Calculated properties

Formula, Space group, Method, Calculated bandgap [eV], measured
ilmenite SnCdO₃, #148, vdW-DF3-opt2, 0.97, band gap = 3.07 eV (ilmenite)